DFT results

Compound  System  Theory  Remark  ε(+1/0) above the β-Ga₂O₃ valence band maximum [eV]
near-interfacial V_O center in the Al₂O₃ (amorphous)/β-Ga₂O₃(2̄01) stack  a-Al₂O₃ side, 1.4 Å from interface 1, site with 3 Al nearest neighbors  TASK  one site in one model; a metastable level in HSE06; the same calculation in HSE06 missed its lab check  2.89
Al on Ga's site near the interface of amorphous SiO2 on β-Ga2O3(-201)  2.5 Å deep, β-Ga₂O₃ side of interface 1  TASK  one site in one model; one charge is only metastable; the same calculation in HSE06 missed its lab check  -0.13